Relaxed structures from a DFT study of the reaction C6H11O* + H* → C6H12O at a full inhibitor layer of 3-hexyne (bound by hexyne + H* → C6H11*; 2.7 per nm²) on amorphous WO3 with 4.1 OH per nm² (a model of tungsten's native oxide)

They can include metastable forms and reference structures, such as a clean host or a free molecule. Learned potentials proposed many of the starting structures, and made any amorphous part.

A slab (C24H46O75W24), relaxed in r2SCAN+rVV10 with the first 41 atoms held:
169
Lattice="13 0 0 -6.5 11.2583 0 0 0 32.5" pbc="T T F"
O 9.265 6.312 6
O 4.03 7.802 6.834
O 5.083 1.396 6.901
O 6.802 7.093 6.996
W 8.525 6.497 7.505
O 9.619 2.319 7.848
W 5.19 7.299 7.954
O -4.59 11.031 8.09
O 8.461 4.839 8.161
O -3.351 7.589 8.39
W 5.209 1.922 8.495
O -0.436 8.037 8.541
O 4.078 3.421 8.591
O 6.772 2.964 8.651
O 0 2.267 8.779
O 4.562 5.848 8.786
O 1.914 5.646 9.039
W 8.707 3.062 9.056
O 5.324 8.605 9.173
O 6.236 0.538 9.312
O -2.498 9.727 9.434
O 3.776 1.086 9.534
O 7.17 6.813 9.628
W -1.751 8.041 9.59
W 3.143 4.679 9.686
W -3.952 10.958 9.659
O -5.116 9.355 10.006
O -2.032 6.262 10.066
O 8.383 1.628 10.191
O 9.856 3.882 10.182
O 2.038 3.284 10.321
W 0.402 2.379 10.408
O 1.269 0.734 10.642
W 6.707 8.163 10.662
O -0.513 4.042 10.75
W 7.045 0.512 11.014
O 11.819 1.503 11.228
O 2.555 7.682 11.188
O 1.342 10.29 11.179
O 3.686 5.254 11.291
O -0.996 8.367 11.286
O 5.686 9.828 11.319
W -1.936 4.947 11.436
O 5.268 7.297 11.638
O 5.365 0.194 11.729
O -3.502 10.382 11.775
O 9.238 5.755 11.966
O 7.752 7.908 12.193
W 5.136 11.239 12.22
O -1.015 6.103 12.443
W 3.569 7.031 12.379
O 7.28 1.624 12.531
O 3.221 1.668 12.636
O 3.483 11.005 12.721
O 0.646 2.799 12.821
O 10.579 3.74 12.768
W 3.889 0.134 12.933
W -0.708 8.166 13.185
W 8.75 6.787 13.339
O -2.716 7.7 13.428
O 1.005 8.688 13.36
O 2.322 6.055 13.509
O 3.604 8.469 13.562
O -1.36 9.71 13.66
O 6.14 11.251 13.667
O 7.216 5.917 13.985
O 4.613 5.885 14.074
O 5.306 0.944 14.21
O 6.207 3.483 14.278
W 6.864 1.794 14.373
W 2.438 9.762 14.445
O 1.436 11.253 14.447
O 8.681 2.771 14.513
W 0.753 3.267 14.492
O 9.648 5.428 14.528
O -3.66 10.866 14.537
O 2.651 3.511 14.592
W 10.195 3.682 14.672
O -0.854 4.116 14.704
O 10.994 1.817 14.754
O -0.558 7.184 14.837
O 8.209 8.15 14.9
W 3.159 5.266 15.076
H -1.338 6.653 15.064
O 4.016 10.482 15.329
W 6.229 5.144 15.394
O 0.486 1.816 15.489
H 0.561 5.761 15.495
O 1.179 5.004 15.588
W -4.596 9.762 15.626
W 11.822 0.493 15.67
O 1.89 8.978 15.841
O 4.545 4.419 16.041
O 6.797 10.49 16.075
O 6.941 1.69 16.218
O 7.424 4.527 16.44
O 5.953 6.732 16.358
O 10.334 3.83 16.541
O 3.025 6.504 16.463
H 4.258 1.607 16.613
H -3.057 6.315 16.655
H -0.858 10.798 16.886
H 4.686 8.734 17.102
O -3.712 9.548 17.072
O 11.491 0.907 17.287
C -2.006 4.686 17.387
C -2.299 5.993 17.361
C 6.877 1.165 17.464
C 6.257 7.429 17.485
C 4.39 1.16 17.6
H 8.162 6.523 17.591
H 1.286 7.955 17.603
C 5.665 0.313 17.663
H -0.415 3.327 17.692
H 3.516 0.55 17.826
C 2.746 6.495 17.815
H -1.872 8.015 17.806
C 5.5 8.496 17.782
H 8.566 2.235 17.978
H 2.544 3.696 17.982
H 4.479 5.302 18.14
H -0.598 6.9 18.247
C -1.681 7.033 18.245
C 7.81 1.546 18.347
H 4.445 1.972 18.326
C -1.031 4.006 18.29
C 7.424 6.936 18.279
C 1.81 7.314 18.3
C 3.538 5.524 18.636
H 6.216 10.307 18.612
H -0.768 11.06 18.624
H -0.365 4.765 18.707
H 7.895 7.797 18.758
H 3.719 10.259 18.846
C 2.772 4.228 18.909
H 6.658 4.983 18.855
H 10.641 2.446 18.996
C 5.702 9.399 18.952
C 7.076 5.875 19.323
C -1.705 3.211 19.411
H 1.83 4.433 19.419
H 3.361 3.559 19.537
H 0.034 9.036 19.466
H 3.787 6.007 19.584
C 4.378 9.806 19.591
C -2.194 7.019 19.687
H -3.274 7.155 19.72
H 6.351 8.934 19.696
C 7.857 1.191 19.793
C 1.449 7.426 19.75
H 7.976 5.568 19.859
H 1.655 9.577 19.876
H 7.122 0.421 20.031
H 8.842 0.769 20.028
H -0.954 2.706 20.023
H 0.692 6.676 20.015
H 3.868 8.938 20.011
H 10.707 3.866 20.055
H 6.356 6.257 20.05
C 0.907 8.812 20.081
H -1.962 6.072 20.178
H -1.739 7.822 20.27
H 2.312 7.199 20.384
H 4.536 10.534 20.389
H 6.63 2.833 20.515
H 8.352 3.198 20.462
C 7.625 2.416 20.684
H 0.615 8.889 21.13
H 7.716 2.154 21.74

A slab (C24H46O75W24), relaxed in r2SCAN+rVV10 with the first 41 atoms held:
169
Lattice="13 0 0 -6.5 11.2583 0 0 0 32.5" pbc="T T F"
O 9.265 6.312 6
O 4.03 7.802 6.834
O 5.083 1.396 6.901
O 6.802 7.093 6.996
W 8.525 6.497 7.505
O 9.619 2.319 7.848
W 5.19 7.299 7.954
O -4.59 11.031 8.09
O 8.461 4.839 8.161
O -3.351 7.589 8.39
W 5.209 1.922 8.495
O -0.436 8.037 8.541
O 4.078 3.421 8.591
O 6.772 2.964 8.651
O 0 2.267 8.779
O 4.562 5.848 8.786
O 1.914 5.646 9.039
W 8.707 3.062 9.056
O 5.324 8.605 9.173
O 6.236 0.538 9.312
O -2.498 9.727 9.434
O 3.776 1.086 9.534
O 7.17 6.813 9.628
W -1.751 8.041 9.59
W 3.143 4.679 9.686
W -3.952 10.958 9.659
O -5.116 9.355 10.006
O -2.032 6.262 10.066
O 8.383 1.628 10.191
O 9.856 3.882 10.182
O 2.038 3.284 10.321
W 0.402 2.379 10.408
O 1.269 0.734 10.642
W 6.707 8.163 10.662
O -0.513 4.042 10.75
W 7.045 0.512 11.014
O 11.819 1.503 11.228
O 2.555 7.682 11.188
O 1.342 10.29 11.179
O 3.686 5.254 11.291
O -0.996 8.367 11.286
O 5.679 9.825 11.307
W -1.936 4.945 11.436
O 5.251 7.306 11.636
O 5.376 0.157 11.74
O -3.499 10.376 11.775
O 9.23 5.724 11.975
O 7.74 7.889 12.189
W 5.124 11.235 12.206
O -1.007 6.103 12.431
W 3.572 7.041 12.388
O 7.259 1.647 12.513
O 3.229 1.67 12.598
O 3.466 11.014 12.696
O 10.61 3.751 12.788
W 3.886 0.14 12.927
O 0.584 2.761 12.854
W -0.715 8.185 13.177
W 8.763 6.782 13.337
O -2.722 7.715 13.333
O 1.009 8.777 13.292
O 3.604 8.483 13.549
O 2.271 6.119 13.587
O -1.37 9.699 13.738
O 6.127 11.24 13.652
O 7.214 5.921 13.98
O 4.591 5.895 14.063
O 5.301 0.957 14.199
O 6.179 3.499 14.238
O 7.933 0.044 14.436
W 6.852 1.82 14.36
O 2.609 3.576 14.449
W 2.378 9.774 14.389
O 8.682 2.8 14.49
W 0.74 3.239 14.522
O -3.686 10.906 14.517
O 9.664 5.448 14.554
O 11.036 1.85 14.729
W 10.201 3.694 14.681
O -0.804 4.218 14.746
H -0.743 6.2 14.674
O -0.54 7.152 14.745
O 8.251 8.159 14.883
W 3.107 5.299 15.085
O 3.984 10.493 15.292
W 6.201 5.158 15.363
O 0.505 1.781 15.505
W 11.792 0.471 15.645
W -4.611 9.783 15.597
O 1.831 9.005 15.792
O 1.3 4.739 15.945
O 4.505 4.454 16.023
O 6.763 10.473 16.032
O 6.896 1.735 16.21
H 0.653 5.353 16.32
O 7.38 4.482 16.391
O 3.004 6.576 16.441
O 6.021 6.748 16.362
H 4.114 1.834 16.475
O 10.299 3.747 16.549
H -1.972 6.195 16.622
H -1.09 10.97 16.755
O -3.736 9.632 17.053
H 8.418 6.431 17.236
O 11.454 0.862 17.269
H 4.983 8.788 17.344
C 4.168 1.346 17.449
C 6.543 7.413 17.432
C 6.661 1.272 17.462
C 5.411 0.456 17.558
H 3.264 0.754 17.593
C -2.158 4.363 17.624
C -1.81 5.658 17.553
H 1.355 8.081 17.634
H -1.114 8.348 17.707
C 2.879 6.679 17.81
C 5.892 8.503 17.869
H 4.624 5.473 18.026
C 7.804 6.868 18.027
H 8.298 2.333 18.131
H 4.195 2.126 18.21
H -0.068 2.68 18.211
C 1.979 7.527 18.322
C 7.487 1.676 18.437
H 2.615 3.977 18.386
H 8.371 7.708 18.427
H -1.1 11.165 18.501
C 3.78 5.799 18.626
C -1.526 7.913 18.621
H -2.596 8.108 18.611
H 6.852 10.249 18.593
H 10.446 2.565 18.665
H -0.143 6.277 18.702
C -1.23 6.422 18.697
C -1.989 3.482 18.827
H 7.018 4.972 18.757
C 6.336 9.37 19.002
C -0.521 3.136 19.091
C 7.574 5.833 19.127
C 3.041 4.584 19.188
H 4.487 10.456 19.248
H 0.053 4.026 19.348
H 4.193 6.394 19.444
H 0.711 9.661 19.436
H 8.536 5.469 19.499
H -1.095 8.439 19.474
H -1.586 6.009 19.648
H 7.065 8.849 19.625
H 2.433 9.909 19.642
H 10.589 3.985 19.703
H 3.717 3.953 19.768
H 2.224 4.896 19.842
C 1.821 7.833 19.777
C 7.359 1.375 19.89
H -0.438 2.425 19.915
C 5.17 9.86 19.854
H 7.025 6.266 19.967
C 1.585 9.325 19.996
H 6.561 0.652 20.069
H 8.286 0.906 20.243
H 0.971 7.279 20.195
H 2.695 7.501 20.344
H 4.612 9.022 20.281
H 6.179 3.122 20.422
H 7.915 3.355 20.595
C 7.107 2.633 20.725
H 5.523 10.486 20.675
H 1.424 9.555 21.051
H 7.037 2.388 21.786

A slab (C24H46O75W24), relaxed in r2SCAN+rVV10 with the first 41 atoms held:
169
Lattice="13 0 0 -6.5 11.2583 0 0 0 32.5" pbc="T T F"
O 9.265 6.312 6
O 4.03 7.802 6.834
O 5.083 1.396 6.901
O 6.802 7.093 6.996
W 8.525 6.497 7.505
O 9.619 2.319 7.848
W 5.19 7.299 7.954
O -4.59 11.031 8.09
O 8.461 4.839 8.161
O -3.351 7.589 8.39
W 5.209 1.922 8.495
O -0.436 8.037 8.541
O 4.078 3.421 8.591
O 6.772 2.964 8.651
O 0 2.267 8.779
O 4.562 5.848 8.786
O 1.914 5.646 9.039
W 8.707 3.062 9.056
O 5.324 8.605 9.173
O 6.236 0.538 9.312
O -2.498 9.727 9.434
O 3.776 1.086 9.534
O 7.17 6.813 9.628
W -1.751 8.041 9.59
W 3.143 4.679 9.686
W -3.952 10.958 9.659
O -5.116 9.355 10.006
O -2.032 6.262 10.066
O 8.383 1.628 10.191
O 9.856 3.882 10.182
O 2.038 3.284 10.321
W 0.402 2.379 10.408
O 1.269 0.734 10.642
W 6.707 8.163 10.662
O -0.513 4.042 10.75
W 7.045 0.512 11.014
O 11.819 1.503 11.228
O 2.555 7.682 11.188
O 1.342 10.29 11.179
O 3.686 5.254 11.291
O -0.996 8.367 11.286
W -1.933 4.985 11.398
O 5.707 9.815 11.365
O 5.273 7.285 11.631
O 5.37 0.149 11.746
O -3.515 10.362 11.772
O 9.255 5.688 12.001
O 7.761 7.861 12.186
W 5.113 11.244 12.22
W 3.579 7.05 12.381
O 7.242 1.632 12.53
O -1.018 6.072 12.451
O 3.221 1.624 12.69
O 3.452 11.024 12.698
O 10.604 3.656 12.752
W 3.894 0.079 12.942
O 0.573 2.901 12.971
W -0.729 8.155 13.304
O 1.036 8.841 13.26
W 8.745 6.768 13.355
O -2.73 7.678 13.365
O 2.342 6.082 13.542
O 3.631 8.482 13.545
O 12.577 0.094 13.681
O -1.404 9.701 13.81
O 7.196 5.893 13.993
O 4.616 5.884 14.133
O 5.301 0.928 14.229
O 6.152 3.472 14.317
W 6.849 1.774 14.391
W 2.325 9.737 14.35
O 7.955 0.06 14.474
O 8.63 2.805 14.452
W 10.193 3.65 14.534
O 9.639 5.387 14.549
O -3.705 10.845 14.532
W 0.702 3.296 14.651
O 2.6 3.543 14.761
O -0.462 7.259 14.769
O 10.897 1.826 14.912
O -0.965 4.072 14.941
O 8.25 8.099 14.91
W 3.115 5.326 15.135
O 3.992 10.442 15.303
W 6.198 5.124 15.392
H 0.466 5.87 15.411
O 0.428 1.82 15.596
O 1.1 5.125 15.577
W -4.622 9.736 15.62
W 11.74 0.424 15.721
O 1.82 8.974 15.774
O 6.755 10.448 16.005
O 4.523 4.487 16.107
O 6.906 1.693 16.252
H 4.057 1.92 16.392
O 7.422 4.453 16.423
O 6.071 6.709 16.406
H -2.151 6.054 16.51
O 3.033 6.585 16.495
H -1.219 11.003 16.614
O 9.848 3.709 16.667
H 8.865 3.965 16.731
O -3.769 9.613 17.092
C 4.054 1.378 17.339
H 8.441 6.439 17.335
H -1.184 8.233 17.325
H 4.995 8.763 17.321
O 11.427 0.724 17.371
H 3.124 0.813 17.414
C 5.262 0.445 17.456
C 6.54 1.222 17.469
C -1.94 5.58 17.464
C 6.555 7.396 17.475
C -2.388 4.35 17.686
H 1.463 8.192 17.671
C 2.891 6.696 17.867
C 5.89 8.492 17.876
H 4.07 2.115 18.143
H 4.59 5.433 18.129
C 7.798 6.858 18.112
H -0.252 2.676 18.185
H 2.505 3.981 18.226
H -0.068 6.207 18.223
H 8.164 2.182 18.314
C -1.431 7.865 18.323
C -1.132 6.375 18.434
C 2.032 7.59 18.366
H -1.312 11.101 18.362
C 7.288 1.574 18.525
H 8.35 7.695 18.539
H -2.486 8.073 18.494
H 6.733 10.294 18.601
C 3.707 5.74 18.684
H 10.292 2.56 18.763
H 6.975 4.959 18.798
C 10.858 3.484 18.883
C 6.29 9.377 19.008
C -0.662 3.141 19.081
C 2.89 4.517 19.097
H -0.855 8.436 19.05
C 7.53 5.81 19.193
H -0.079 4.034 19.302
H 4.365 10.308 19.273
H -1.304 6.021 19.456
H 0.747 9.689 19.511
H 8.475 5.436 19.594
H 4.063 6.267 19.572
H 7.061 8.904 19.619
H 3.497 3.816 19.675
H 2.037 4.814 19.709
H 10.479 3.986 19.781
C 1.777 7.806 19.824
H -0.542 2.437 19.906
C 5.098 9.771 19.875
C 6.992 1.294 19.958
H 6.956 6.24 20.017
H 2.422 9.872 19.992
H 6.143 0.615 20.055
H 0.893 7.226 20.12
C 1.526 9.275 20.154
H 5.852 3.107 20.338
H 4.615 8.89 20.305
H 7.85 0.787 20.414
H 2.598 7.418 20.433
C 6.717 2.578 20.746
H 7.57 3.257 20.694
H 5.407 10.426 20.692
H 1.213 9.4 21.192
H 6.522 2.358 21.797

A slab (C18H34O74W24), relaxed in r2SCAN+rVV10 with the first 41 atoms held:
150
Lattice="13 0 0 -6.5 11.2583 0 0 0 32.5" pbc="T T F"
O 9.265 6.312 6
O 4.03 7.802 6.834
O 5.083 1.396 6.901
O 6.802 7.093 6.996
W 8.525 6.497 7.505
O 9.619 2.319 7.848
W 5.19 7.299 7.954
O -4.59 11.031 8.09
O 8.461 4.839 8.161
O -3.351 7.589 8.39
W 5.209 1.922 8.495
O -0.436 8.037 8.541
O 4.078 3.421 8.591
O 6.772 2.964 8.651
O 0 2.267 8.779
O 4.562 5.848 8.786
O 1.914 5.646 9.039
W 8.707 3.062 9.056
O 5.324 8.605 9.173
O 6.236 0.538 9.312
O -2.498 9.727 9.434
O 3.776 1.086 9.534
O 7.17 6.813 9.628
W -1.751 8.041 9.59
W 3.143 4.679 9.686
W -3.952 10.958 9.659
O -5.116 9.355 10.006
O -2.032 6.262 10.066
O 8.383 1.628 10.191
O 9.856 3.882 10.182
O 2.038 3.284 10.321
W 0.402 2.379 10.408
O 1.269 0.734 10.642
W 6.707 8.163 10.662
O -0.513 4.042 10.75
W 7.045 0.512 11.014
O 11.819 1.503 11.228
O 2.555 7.682 11.188
O 1.342 10.29 11.179
O 3.686 5.254 11.291
O -0.996 8.367 11.286
W -1.936 4.987 11.381
O 5.786 9.816 11.482
O 5.288 7.291 11.628
O 5.375 0.111 11.744
O -3.517 10.341 11.772
O 9.284 5.635 12.075
W 11.589 0.008 12.238
O 7.812 7.827 12.176
O -1.017 6.053 12.447
W 3.577 7.065 12.391
O 7.209 1.648 12.51
O 3.241 1.605 12.659
O 10.603 3.529 12.674
O 3.417 11.038 12.665
W 3.9 0.061 12.939
O 0.643 2.801 12.865
W -0.709 8.137 13.317
O 1.045 8.847 13.297
W 8.733 6.771 13.378
O -2.706 7.615 13.43
O 2.331 6.074 13.473
O 3.647 8.509 13.552
O 12.419 0.298 13.747
O -1.412 9.669 13.823
O 7.253 5.853 14.038
O 4.608 5.885 14.092
O 5.291 0.917 14.226
O 6.127 3.476 14.329
O 7.927 0.062 14.447
W 6.828 1.791 14.381
O 8.639 2.774 14.362
W 10.209 3.609 14.422
W 2.342 9.771 14.364
W 0.743 3.243 14.541
O -3.715 10.844 14.532
O 2.639 3.498 14.662
O -0.912 4.034 14.731
O 9.699 5.291 14.701
O -0.42 7.226 14.765
O 8.233 8.103 14.901
W 3.127 5.285 15.066
H 0.466 5.789 15.313
O 3.973 10.615 15.322
W 6.208 5.115 15.446
O 10.787 2.07 15.472
O 1.107 5.043 15.452
O 0.404 1.834 15.586
W -4.638 9.741 15.624
O 1.908 9.038 15.824
W 11.742 0.522 15.87
O 6.732 10.453 15.958
O 4.497 4.501 16.116
O 6.946 1.699 16.223
O 2.885 6.554 16.394
O 6.016 6.733 16.375
H 4.238 1.819 16.531
O 7.382 4.451 16.486
H -1.055 10.896 16.794
H 0.623 7.529 16.999
O -3.795 9.601 17.101
H 4.684 8.656 17.175
C 6.802 1.127 17.445
C 4.308 1.337 17.507
C 6.287 7.385 17.538
C 5.509 0.392 17.587
O 11.57 0.574 17.56
H 3.383 0.786 17.687
C 2.314 6.516 17.659
H 8.189 6.458 17.666
C 1.112 7.061 17.846
H 2.614 3.763 17.931
C 5.483 8.406 17.871
H 8.614 1.938 18.026
H 4.394 2.121 18.26
H 4.161 5.725 18.339
C 7.432 6.856 18.346
C 7.763 1.344 18.353
H -0.998 11.113 18.534
H -0.907 8.758 18.637
C 3.121 5.752 18.664
H 6.554 4.919 18.824
C 2.59 4.331 18.863
H 7.897 7.689 18.877
H 3.585 10.038 18.914
H 6.082 10.142 18.931
H -0.44 6.371 19.117
C 0.384 7.096 19.147
C 5.565 9.196 19.131
H 1.56 4.348 19.221
C 7.006 5.769 19.338
C -0.193 8.485 19.416
H 0.602 9.234 19.418
H 3.198 3.789 19.59
H 3.104 6.287 19.617
C 4.172 9.517 19.673
C 7.753 0.917 19.779
H 7.869 5.395 19.892
H 3.634 8.606 19.944
H 6.155 8.668 19.883
H 6.868 0.319 20.002
H 8.621 0.277 19.971
H 1.034 6.787 19.969
H 6.283 6.161 20.057
H -0.709 8.523 20.377
H 8.7 2.727 20.52
H 6.939 2.759 20.597
H 4.234 10.155 20.555
C 7.815 2.121 20.724
H 7.858 1.798 21.766

A molecule (C6H12O), relaxed in r2SCAN+rVV10:
19
C6H12O
O -1.267 0.012 -1.848
H -1.396 0.958 -1.724
H 0.638 -0.105 0.889
C 0.629 -2.566 0.071
C -0.242 -1.925 -0.996
C -0.467 -0.458 -0.839
C 0.012 0.334 0.123
C -0.267 1.809 0.204
C 0.398 2.464 1.408
H 0.192 -2.447 1.063
H 1.626 -2.125 0.086
H 0.738 -3.634 -0.121
H -1.224 -2.41 -1.027
H 0.191 -2.09 -1.99
H 0.077 2.315 -0.709
H -1.35 1.991 0.257
H 0.047 2.01 2.336
H 0.185 3.532 1.452
H 1.482 2.337 1.365
